Simulation summary

| crystal | symmetry | system | method | result |
|---|---|---|---|---|
| Bi2Rb2S3F2 | No. 12 | - | r2SCAN shifted to the HSE06 gap+SOC | optical absorption coefficient for vertical transitions at a wavelength of 589 nm 7.9 per μm |
| Hf2CrNa2S6 | No. 12 | - | r2SCAN+SOC | Cr orbital moment for magnetization along [1 0 0.55] -0.025 Bohr magnetons; Hf orbital moment for magnetization along [1 0 0.55] -0.004 Bohr magnetons; Cr orbital magnetic moment (spin quantization axis along b) -0.021 Bohr magnetons |
| Dy2OS2 | No. 14 | O antisite on the S site (O_S), 4e site, x = 0.18, y = 0.63, z = 0.58, in the growth limit that most favours the defect | r2SCAN with HSE06 band edges | E_form at the VBM (q = +1) 1.16 eV; E_form at the VBM (q = 0) 1.43 eV |
| SrIrZn3 | C2/m | - | r2SCAN meta-GGA | principal EFG component Vzz at the Ir site -6.27 ×10²¹ V/m²; electric field gradient asymmetry η at the iridium nucleus 0.55 |